phosphosilicate glass with one P to eight Si (modelled as Si32P4O74), reaction P=O + H2O → P(OH)-OH of one molecule with one P=O bond, at one 1.45 Å bond picked for a low transition state, with the attacked P bonded to 4 O, and the double bond's O to 1 P, with the molecule beside it, before it reacts | r2SCAN+rVV10 (remark: the glass is a bond-switching model) | Bader charge of the attacked P 3.78 e | Bader charge of the double bond's O -1.47 e | Bader charge of the molecule's O -1.28 e | Bader charge of the transferred H 0.65 e